O at the Σ3(111)[1$\bar{1}$0] symmetric tilt CTB of fcc Ir, occupying Ir lattice sites, 1.3 solutes per nm²; PBEsol+SOC + Landauer transport (remark: the same calculation in r2SCAN missed its lab check on pure metals' clean boundaries; may not be converged); increase in resistance-area product over the clean boundary: 0.118 fΩ m²; specific resistance: 0.255 fΩ m²; average electron reflection coefficient: 31.6 %; specific Landauer conductance (per unit area): 1.240 ×10¹⁵ S/m²
Si at the Σ17 [001] (530) STGB in W (bcc), at interstitial sites, 1.14 atoms nm⁻² of solute; r²SCAN + Landauer transport (remark: this method missed its lab check on pure metals' clean boundaries; may not be converged); increase in resistance-area product over the clean boundary: -0.11 fΩ m²; specific resistance: 1.44 fΩ m²; average electron reflection coefficient: 54.7 %; specific Landauer conductance (per unit area): 0.3804 ×10¹⁵ S/m²
Co_Al at the Σ7 (321)[$\bar{1}$11] STGB in CsCl-type NiAl, solute coverage of 3.26 nm⁻²; r²SCAN + Landauer transport (remark: this method missed its lab check on pure metals' clean boundaries; the functionals differ widely on the added resistance; what a magnetic solute adds depends strongly on the functional; may not be converged); increase in resistance-area product over the clean boundary: 0.059 fΩ m²; specific resistance: 0.798 fΩ m²; average electron reflection coefficient: 45.5 %; specific Landauer conductance (per unit area): 0.5702 ×10¹⁵ S/m²